Calculated properties

Crystal; System; Theory; Remark; ⁶⁹Ga isotropic hyperfine coupling [MHz]; ⁶⁹Ga anisotropic hyperfine parameter b (A∥ = a + 2b) [MHz]
monoclinic Ga2O3; V_O-N_O, charge +2, spin 1/2, on the O site with 4 Ga at a mean 2.01 Å and the O site with 3 Ga at a mean 1.87 Å, about C1 symmetry, nucleus: Ga with 3 O at 1.83 to 1.87 Å and 1 N at 1.90 Å, 1.9 Å from the atom with the most spin; DFT-HSE06; the isotropic part lacks core polarization; -118; 2.78
GaN; F_N, charge +1, spin 1/2, about Cs symmetry, nucleus: Ga with 3 N at 1.90 to 1.91 Å and 1 F at 2.07 Å, 3.44 Å from the atom with the most spin, mean of 2 alike; DD-PBE0 on HSE06 geometries; "this charge is never the stable one; the isotropic part lacks core polarization"; 63.2; 9.40